First-principles data

At the MACE-MPA-0 (machine-learned potential) level, the (010) YbBr2 surface [Pbca] (slab thickness = 13.5 Å) shows a surface energy of 0.33 J/m².
According to HSE06, the (110) surface of Cs2PdS2 [Cmc21] (10.6 Å film) has a mean distance to the nearest neighbour of 2.687 Å, a distance between the film's outermost nuclei of 9.916 Å and a shortest distance between two atoms of 2.078 Å.
At the HSE06 level, the (101) surface of VMo2B2 [P4/mbm] (6.9 Å film) shows a work function of 3.85 eV.
At the v2-sregTM level, a neutral interstitial O atom (O_i) in Ge2Si5C [Amm2] (supercell size: 32 atoms) shows a density of states within about 0.4 eV of the Fermi level of 0.078 states/eV per atom.
At the PBEsol level, V substituting for Cu in CuBC4N4 [P-43m] (1 in 4) shows a net spin moment of the cell of 4 μB.
According to PET-OMat-S (machine-learned potential), Zr4RhGa [I422] has a lowest optical phonon at the zone centre (negative if imaginary) of 67.53 cm⁻¹.
At the PBEsol level, Ta substituting for Nb (Ta_Nb) (site 1 of 2) in TiNb3Mo4 [Pmmm] (site fraction 1/12) shows a density of states within about 0.4 eV of the Fermi level of 0.927 states/eV per atom.
At the PBEsol level, Fe substituting for Mn (Fe_Mn) in Mn2PdNi9 [P4/mmm] (x_Fe = 12.5%) shows a density of states within about 0.4 eV of the Fermi level of 1.297 states/eV per atom, a spin polarisation near the Fermi level of -15.75 %, a net spin moment of the cell of 45.95 μB and a largest spin moment on one atom of 3.104 μB.
According to r2SCAN, Si substituting for Bi (site 2 of 3) in La2RhBi4 [P-4m2] (1 in 16) has a lattice constant a of 4.614 Å, a lattice constant c of 9.949 Å, a mean distance from the doped site to its 8 nearest neighbours of 3.293 Å and a change in volume per atom of -1.339 %.
At the PBEsol level, CaLaPd4Ge2 [P-6m2] shows a bulk modulus of 79 GPa.
At the HSE06 level, a neutral In-on-Ga antisite (site 3 of 3) in In3Ga3Al2N8 [Pm] (32-atom cell) shows a calculated widest gap near the Fermi level of 2.218 eV and a calculated gap between filled and empty levels of 2.218 eV.
According to r2SCAN+D3(BJ)-ATM, Li2TeCl6 [P-31m] has an electron effective mass of 1.12 electron masses.